Computed values

monoclinic potassium samarium holmium oxide K3Sm2HoO6 [C2/m, monoclinic]
functional: r2SCAN meta-GGA
nearest-neighbour bond length d(Ho–O): 2.30 Å
nearest-neighbour bond length d(Sm–O): 2.37 Å
nearest-neighbour bond length d(K–O): 2.78 Å